* underdense amorphous InGaZnO4 of density 5.24 g/cm³, O vacancy (charge +1; the missing O was bonded to 1 In and 2 Zn; nearest metals Zn at 2.0 Å, In at 2.2 Å, Zn at 2.9 Å, Ga at 3.1 Å and Ga at 3.3 Å): r2SCAN (remark: not checked against measurements; a learned potential made the glass; it may ionize in a larger cell; this form is never the stable one in HSE06) rms EPR linewidth ΔB_rms (whole pattern, In, Ga and H hyperfine structure) 363.8 mT, standard deviation of the complete electron paramagnetic resonance line shape from hyperfine coupling to all indium, gallium and hydrogen nuclei but the single largest contributor 78.9 mT, effective fraction of the ~170-atom cell over which the spin is delocalised (participation ratio) 0.077